Calculated properties

| Formula | Symmetry | System | Functional | Mean Be–N distance (defect Be to 3 N neighbours) [Å] | Mean F–Ga distance (defect F to 3 Ga neighbours) [Å] | Total spin magnetic moment [Bohr magnetons] |
|---|---|---|---|---|---|---|
| wurtzite GaN | P6$_{3}$mc | ($\mathrm{F_{N}}$ + $\mathrm{Be_{Ga}}$) complex, Cs-symmetric defect, net charge +1 | r2SCAN | 1.706 | 2.114 | 0 |